Simulation summary

Formula, System, Functional, Remark, Result
Sc(Me-amd) adsorbed on Al/Sc-terminated Al3Sc(111), "Me-amd: N,N'-dimethylacetamidinate", optB88-vdW//rev-vdW-DF2, the same calculation in rev-vdW-DF2 missed its lab check, "formation energy (against Sc(s), CH4(g), NH3(g) and H2(g)) 1.99 eV"
cyclo[CCHCHCHCH] surface species on ruthenium (0001), -, rev-vdW-DF2, this method missed its lab check, formation energy (against CH4(g) and H2(g)) 4.50 eV